DFT results

AuBeLiZr [F-43m] by WC -> mean electron mass 0.76 m_e
Mg4HgSTe4 [R3m] by r2SCAN meta-GGA -> mean electron mass 0.15 m_e